DFT results

With r2SCAN+rVV10, we obtain for the (100) surface of CaSbS2Br [C2/m] a surface formation energy of 0.36 J m⁻². Calculations on a (123̄2) slab of rhombohedral BaGe₇P₁₂ [No. 148] with DFT (r2SCAN) (remark: perhaps lowered by a distortion) yield a surface formation energy of 0.04 J m⁻². With DFT (r2SCAN), we obtain for a (1 0 0) slab of cubic Rb₂Pb₂O₃ [No. 199] a surface formation energy of 0.41 J m⁻². Calculations on a (2 0 1) slab of tetragonal Hf₁₅SiO₃₂ [No. 115] with r2SCAN+rVV10 yield a surface formation energy of 1.67 J m⁻². With DFT (r2SCAN), we obtain for a (1 0 0) slab of tetragonal Cu₂GaAlS₄ [No. 82] a surface formation energy of 0.99 J m⁻². With DFT (r2SCAN), we obtain for the (0001) surface of Mg2In [P-62m] a surface formation energy of 0.65 J m⁻². Calculations on the (201) surface of BaIn6 [P4/nbm] with DFT (r2SCAN) yield a surface formation energy of 0.48 J m⁻². Calculations on a (0 0 1) slab of tetragonal Ni₃Zn [No. 139] with DFT (r2SCAN) yield a surface formation energy of 2.19 J m⁻². With DFT (r2SCAN), we obtain for a (202̄5) slab of rhombohedral Fe₆Co [No. 166] a surface formation energy of 2.78 J m⁻². Calculations on the (001) surface of Na2LiP3O9·4H2O [P-1] with r2SCAN+rVV10 yield a surface formation energy of 0.26 J m⁻². With DFT (r2SCAN), we obtain for a (1 0 5) slab of tetragonal Fe₄Ni₅ [No. 139] a surface formation energy of 2.51 J m⁻². Calculations on the (112) surface of NdRhIn2 [Cmcm] with DFT (r2SCAN) yield a surface formation energy of 1.01 J m⁻². With DFT (r2SCAN), we obtain for a (1 0 1) slab of tetragonal Ga₄GeSb₂Se [No. 121] a surface formation energy of 0.60 J m⁻². Calculations on a (3 0 1) slab of tetragonal Cs₄InI₅ [No. 79] with r2SCAN+rVV10 (remark: perhaps lowered by a distortion) yield a surface formation energy of 0.20 J m⁻². Calculations on a (3 0 1) slab of cubic Hg₃Se₂Cl₂ [No. 199] with r2SCAN+rVV10 yield a surface formation energy of 0.44 J m⁻². Calculations on a (101̄2) slab of hexagonal Mn₃Pt [No. 194] with DFT (r2SCAN) yield a surface formation energy of 1.82 J m⁻². With r2SCAN+rVV10, we obtain for a (1 0 0) slab of tetragonal CaCu₂O₂ [No. 141] (remark: may be polar) a surface formation energy of 1.15 J m⁻². With DFT (r2SCAN), we obtain for a (1 1 1̄) slab of monoclinic V₈MoCr₂ [No. 12] a surface formation energy of 2.81 J m⁻². With r2SCAN+rVV10, we obtain for the (001) surface of NaHoCl4 [P-1] a surface formation energy of 0.30 J m⁻². Calculations on a (1 3 0) slab of orthorhombic SrMg₅Sn₂ [No. 71] with DFT (r2SCAN) yield a surface formation energy of 0.67 J m⁻². Calculations on a (101̄4) slab of rhombohedral TiTaC₂ [No. 166] with DFT (r2SCAN) yield a surface formation energy of 1.70 J m⁻². With DFT-PBEsol, we obtain for a (1 3 0) slab of monoclinic Mg₂Ni₇ [No. 12] a surface formation energy of 1.98 J m⁻². Calculations on a (1 1 0) slab of tetragonal AgZn₂AlS₄ [No. 121] with DFT (r2SCAN) yield a surface formation energy of 0.55 J m⁻². With DFT (r2SCAN), we obtain for a (1 1 0) slab of orthorhombic Ti₂Pd₃ [No. 63] a surface formation energy of 1.85 J m⁻². With DFT (r2SCAN), we obtain for a (2 2 1) slab of cubic YAl₃N₄ [No. 215] (remark: may be polar) a surface formation energy of 1.87 J m⁻². Calculations on the (010) surface of Fe2NiB [Pnma] with DFT (r2SCAN) yield a surface formation energy of 2.58 J m⁻². Calculations on a (1 0 0) slab of orthorhombic NiAuSn [No. 62] (no spin) with DFT (r2SCAN) yield a surface formation energy of 1.13 J m⁻². Calculations on a (0 1 0) slab of orthorhombic SrCaMgAs₂ [No. 36] with r2SCAN+rVV10 yield a surface formation energy of 0.97 J m⁻². With DFT (r2SCAN), we obtain for a (1 1 0) slab of tetragonal V₈Ga [No. 139] a surface formation energy of 2.24 J m⁻². With r2SCAN+rVV10, we obtain for a (2 1 0) slab of tetragonal Zr₄NbTe₄ [No. 87] a surface formation energy of 0.77 J m⁻². Calculations on a (0 1 0) slab of orthorhombic Mn₃Al₂Ge [No. 65] with DFT (r2SCAN) yield a surface formation energy of 1.23 J m⁻². Calculations on a (1 1 1) slab of Heusler Co₂NbAl with r2SCAN+rVV10 yield a surface formation energy of 3.27 J m⁻².